Formula & Space group & Theory & Total magnetic moment per atom [Bohr magnetons per atom] \\
\hline
Rh6CaSiP3 & No. 187 & DFT (r2SCAN) & 0.0 \\
Zr2Ge & No. 140 & DFT (r2SCAN) & 0.0 \\